Simulation summary

Compound; System; Method; Remark; Solute binding energy relative to a substitutional site in bulk W, negative if bound [eV]
Re at the Σ9 (114)[1-10] symmetric tilt grain boundary in bcc W; substituting for W 1.4 Å from the boundary plane, one solute atom per 0.85 nm²; r2SCAN; this method missed its lab check; -0.46